First-principles data

Crystal & Space group & Case & Method & Remark & Result \\
\hline
alpha-Si$_3$N$_4$ & - & interstitial Zn atom & DD-RSH-CAM & a lower state may be missing; the guest may have taken a host atom's site; the carriers may be the host's own; a charge may not be stable; this method missed its lab check & transition level above valence band (-3/-4) 6.39 eV; transition level below conduction band (-3/-4) 0.86 eV \\
HfZrO4 & Pc & Y on Hf's site, net spin 2 μB at charge +1 and 1 μB at charge 0, in a metastable form at charge 0 & HSE06 & the same atoms are lower as another defect; such values missed their lab check & effective phonon energy (charge +1, along the +1/0 configuration coordinate) 27 meV; relaxation energy (charge 0, from the geometry of charge +1) 1.34 eV; Huang Rhys factor (charge 0, from the geometry of charge +1) 38; effective phonon energy (charge 0, along the +1/0 configuration coordinate) 30 meV; emission width at 0 K (electron capture at charge +1) 0.57 eV \\
Si(100)-(2×1) surface with every surface dimer terminated by one H per atom & - & etch step (*Si)2(*SiH)SiF + H2O2(g) → (*Si)2SiF(OH) + *SiH(OH) (H2O2 breaking the Si-Si dimer bond), 1.18 nm² surface cell & r2SCAN+rVV10 & - & zero-point correction to the adsorption energy before reaction 0.04 eV \\
a-InGaZnO$_4$ (cooling rate 270 K/ps) & - & O atom (bonded to 3 Ga; 2.90 Å from the defect) at an O vacancy (charge 0; the missing O was bonded to 1 Ga and 2 Zn; nearest metals Ga at 1.5 Å, Zn at 1.7 Å, Zn at 1.9 Å, Ga at 2.7 Å and Ga at 2.7 Å) & r2SCAN & not checked against measurements; a learned potential made the glass; includes a lasting rearrangement of the glass; with the core hole its sign may differ & initial-state O 1s binding-energy shift (relative to its element's mean in the defect-free film) 0.14 eV; initial-state O 1s binding-energy shift (relative to the same atom without the defect) 0.01 eV \\
gas-phase dissociative ionization e⁻ + ZrCl3(OtBu) → ZrCl3⁺ + OtBu + 2 e⁻ & - & - & ωB97M-V//ωB97X-D3(BJ) & not checked against measurements & thermochemical threshold energy at 0 K 13.02 eV \\
cleavage of the Sc–O bond by HF in water for the Sc(OH)F(H$_2$O)-OSc(OH)$_2$(H$_2$O) cluster model of Sc$_2$O$_3$ & - & 3 additional explicit water molecules, 1 M etchant, pathway in which the metal first binds the incoming group & LC-ωPBE-D3(BJ)/SMD//B3LYP-D4 & this method missed its lab check; the metal has fewer neighbors than in many solids, so may react far more easily than its film; the metal may hold too few waters; ωB97M-V's barriers on metals are below measured ones; forms with a further bridge, which can be much lower, were left out & Gibbs energy barrier at 25 °C (largest rise from the reactants or any minimum reached first) 46.6 kJ/mol; log10 of the Eyring rate per bond in s⁻¹ (25 °C, 1 mol/L of etchant) 4.6 \\
SiH$_3$Br on W(110) & - & - & detailed balance with unit sticking on r2SCAN+rVV10//rev-vdW-DF2 & the same calculation in rev-vdW-DF2 missed its lab check on binding energies; some starts fell apart, so it may be short-lived & log10 of the desorption rate constant in s⁻¹ (200 °C) -17.9; log10 of the desorption rate constant in s⁻¹ (300 °C) -11.8; log10 of the desorption rate constant in s⁻¹ (400 °C) -7.7 \\
a free-standing (111) film of 4 cation layers cut from polar orthorhombic (Pca21) HfO2 & - & polar axis c, with 4 H2O taken up on each face and 1 × (H⁺ taken off on the positive face and H⁺ added on the negative face) per 45 Å² cell & one-shot HSE06 on r2SCAN+rVV10 orbitals and geometries & this method missed its lab check; some molecules are loosely bound and turn easily; sensitive to the arrangement of H; the k-mesh can miss a band edge & ionisation energy (from the bulk band edge, polarization's positive face) 6.98 eV; ionisation energy (from the bulk band edge, polarization's negative face) 6.04 eV \\
Al & Fm$\bar{3}$m, #225 & isolated 2.96 nm thick (110) slab, 21-atomic-layer-thick film & r2SCAN & this method missed its lab check on elements' work functions & work function 4.09 eV \\
a 3-atom Al cluster on monolayer WSe2 & - & unreacted with the surface & PBEsol & the same calculation in r2SCAN+rVV10 missed its lab check & energy of the heaped or upright form less the flat-lying form 0.15 eV \\
amorphous InGaZnO_x (In/Ga/Zn molar ratio 2/1/1) & - & O atom (bonded to 1 In, 1 Ga and 2 Zn at 1.92 to 2.26 Å), quenched sample no. 3, free of defects & r2SCAN & such values missed their lab check; a learned potential made the glass & quadrupole coupling C_Q of ¹⁷O 3.04 MHz; field-gradient asymmetry η 0.41 \\
amorphous In-Ga-Zn oxide (In:Ga:Zn = 3:1:2) & - & O atom (bonded to 2 In and 1 Ga; 3.41 Å from the defect) at interstitial H (charge -1; as a hydroxyl; nearest metals Ga at 2.4 Å, In at 2.6 Å, In at 2.7 Å, Zn at 3.3 Å and In at 3.6 Å) & HSE06 on r2SCAN geometries & such values missed their lab check; a learned potential made the glass; it may ionize in a larger cell; metals trap two of the electrons, and in HSE06 such forms are almost never as stable as charge +1 & quadrupole coupling C_Q of ¹⁷O 5.42 MHz \\
the reaction Ti(CH3CH(CH3)OH)(CH3CH(CH3)O)2N* → Ti(CH3CH(CH3)O)2N* + CH3CH(CH3)OH* on N/Ti-terminated TiN(100) & - & - & RPBE//rev-vdW-DF2 & - & activation barrier from the adsorbed reactant 0.16 eV \\
reaction H$_3$PO$_4$ + Ga(OH)$_2$(AsH$_2$)(H$_2$O) → P(O)(OH)$_2$(OGa(OH)$_2$(H$_2$O)) + AsH$_3$ in aqueous solution & - & in pure water, 1 M undissociated molecules, continuum solvation only & PBE0-D3(BJ)/SMD//B3LYP-D4 & checked against only a few measurements & Gibbs energy of reaction at 25 °C -33.2 kJ/mol \\
SiF$_2$ over Ru(0001) partly covered by a (2×2) O adlayer of one-quarter monolayer in hcp threefold hollows & - & coverage 0.99 × 10¹⁴ cm⁻², molecular state & vdW-DF2 & not checked against measurements; a bond of the surface opens & adsorption energy (negative if bound) -2.04 eV \\
Mg-substituted wurtzite ZnO (50% cation-site substitution) & - & unstressed, disorder represented by a single Zn$_{24}$Mg$_{24}$O$_{48}$ quasirandom cell & LDA & not checked against measurements & electromechanical coupling kt² 15.5 % \\
the gas-phase reaction AlCl2(NHiPr) → AlCl2(NH2) + propene & - & - & ωB97M-V//PBE0-D3(BJ) & not checked against measurements & activation enthalpy at 298 K (one step) 313.8 kJ/mol; Gibbs energy of activation at 298 K and 1 bar (one step) 313 kJ/mol; Gibbs energy of activation at 500 K and 1 bar (one step) 313 kJ/mol; Gibbs energy of activation at 700 K and 1 bar (one step) 311 kJ/mol \\
pristine Pt(111) & - & reaction MoCl5 → MoCl4* + Cl* at a full inhibitor layer of acetic acid (bound by AcOH → C2H3O2* + ½ H2; 7.2 per nm²), lateral cell area 1.67 nm², under 10 Pa of gas & transition-state theory on r2SCAN+rVV10 & not checked against measurements; a surface atom is drawn up, over an unknown barrier; an inhibitor lifts off the surface, over an unknown barrier; an unconfirmed saddle; each molecule is taken to wait as the bound ion; includes a rearrangement of the surface; the adsorbed precursor is ionized, so this holds only at about one per cell; the inhibitors move aside, over an unknown barrier; with estimated vibrations & Arrhenius activation energy of the reaction from the adsorbed state (400 °C) 2.25 eV; log10 of the prefactor of the reaction from the adsorbed state in s⁻¹ (400 °C) 11.9; log10 of the rate constant of the reaction from the adsorbed state in s⁻¹ (400 °C) -4.9; log10 of the forward rate per site in s⁻¹, ignoring the reverse reaction (400 °C) -7.2 \\
aqueous [Pt(OH)2(H2O)2] & - & square planar, singlet & B3LYP-D4/C-PCM with no outer waters & - & O-H bond length of the most positive H 0.974 Å; zero-point energy 200.2 kJ/mol; coordination number of Pt 4 \\
N impurity replacing O at the 180° DW on (010) in the polar o-phase (Pca2_1) of HfO$_2$ & - & defect of charge -1 at the 3-coordinated O site (0.25, 0.75, 0.25) in paraelectric parent coordinates, one per 53 Å² of wall, tetragonal pattern unreversed, polar layers unshifted, oxygen staying within its cation tetrahedron as the wall advances & HSE06 on r2SCAN+rVV10 geometries & not checked against measurements; uncorrected for its images' field, which can attract the wall & highest overall climb for the wall to pass the defect (easier direction) 0.425 eV; highest overall climb for the wall to pass the defect (harder direction) 0.427 eV \\
NiAl & Pm$\bar{3}$m, #221 & Au incorporated on the Al sublattice & r2SCAN & - & Bader charge of Au -1.12 e; magnetic moment of Au 0.0 μB; relaxation volume 4.8 Å³; shortest Au-Ni distance 2.61 Å; shortest Au-Al distance 2.82 Å \\
substitutional point defect Cd_B in an unsupported h-BN monolayer & - & - & HSE06 & the electrons may not be bound; the conduction band edge is a weakly bound state; such values missed their lab check & transition level below conduction band (-1/-2) -0.96 eV \\
ferroelectric LiTaO$_3$ & R3c, #161 & Si incorporated on the Li sublattice & r2SCAN with HSE06 band edges & a further charge may be stable & highest stable charge 3 e; lowest stable charge 2 e \\
gas-phase reaction HfCl4 + SiH3OH → Hf(OSiH3)Cl3 + HCl & - & second reactant: a molecular model of a lone silanol, in its smallest model; surface modeled: silica & PBE0-D3(BJ)//ωB97X-D3(BJ) & not checked against measurements & reaction enthalpy at 298 K -10.6 kJ/mol \\